First-principles data

Compound; Space group; Theory; Bulk modulus [GPa]
WAg3; Pmmm; EAM (force field); 122
SrYSi4; I-4m2; PBEsol; 72
Hf2Nb5VS12; P1; PBEsol; 66
La2ScZrP4; P2/m; PBEsol; 99
SiGe13; I-4m2; PBEsol; 69
Ca8Cd3Ag; P422; PBEsol; 29
CsPdH3; P63/mmc; MACE-MPA-0 (machine-learned potential); 28
VRh2Ir; P4/mmm; PET-OMAD-S (machine-learned potential); 285
Bi2Sb2SSeTe4; Cm; rVV10; 37
ReAlGe; P4/nmm; PBEsol; 206
RbZn4P3; R-3m; PBEsol; 57
SrCa2N2; P-3m1; SevenNet-l3i5 (machine-learned potential); 64
AgLaCuGa2; I-4m2; MACE-MPA-0 (machine-learned potential); 70
Ag5Pb; R32; SevenNet-0 (machine-learned potential); 70
HfTiCu; P4/nmm; HSE06; 124
YTaB4; P6/mmm; PET-OMat-S (machine-learned potential); 216